Calculated properties

Formula & Space group & System & Method & Remark & Voronoi atomic spin population ρ [electrons] \\
\hline
polar orthorhombic HfO2 & Pca2_1, orthorhombic & O vacancy paired with Zr on the Hf site (V_{O}–Zr_{Hf}), charge -1, spin 1/2, on the O site with 4 Hf at a mean 2.18 Å, about C1 symmetry, nucleus: Hf with 6 O at 2.08 to 2.20 Å, 3.33 Å from the atom with the most spin & r2SCAN on HSE06 geometries & the electron may be partly the host's own & 0.101 \\